First-principles data

Calculations on the reaction C11H19O2* + H2 → Hthd + H* at a full inhibitor layer of 2,2,6,6-tetramethyl-3,5-heptanedione (enol) (bound by Hthd + NH2* → C11H19O2* + NH3; 1.7 per nm²) on a-Si₃N₄ surface bearing 4.3 NH₂ groups and 4.3 NH groups per nm² (1.16 nm² cell) with r2SCAN+rVV10 (remark: crowded by its periodic images; one patch of a glass that a learned potential made; the slab has a lower form) yield a q_B(reacting Si, TS) from Bader charge analysis of 3.09 e.

Calculations on the reaction C5H13O2Si* + H2O → C5H14O3Si + H* at a full inhibitor layer of trimethoxy(propyl)silane (bound by Si(nPr)(OMe)3 + H* → SiC5H13O2* + CH4O; 2.8 per nm²) on OH-terminated amorphous SiO₂ (4.1 OH nm⁻²) (1.45 nm² cell) with r2SCAN+rVV10 (remark: one patch of a glass that a learned potential made; the slab has a lower form) yield a q_B(reacting Si, TS) from Bader charge analysis of 3.19 e and a q_B(reacting H, TS) from Bader charge analysis of 0.67 e.